According to HSE06 on r2SCAN geometries, a Ga atom (bonded to 6 O; 3.15 Å from the defect) at an O vacancy holding two H (charge 0; as two H on metals; the missing O was bonded to 1 In and 2 Ga; nearest metals Ga at 2.1 Å, Ga at 2.4 Å, In at 2.5 Å, Ga at 2.9 Å and Ga at 3.3 Å) in amorphous In-Ga-Zn oxide (In:Ga:Zn = 1:4:1) (remark: such values missed their lab check; a learned potential made the glass; the sign means little, as η is near 1) has a quadrupole coupling C_Q of ⁷¹Ga of -18.2 MHz.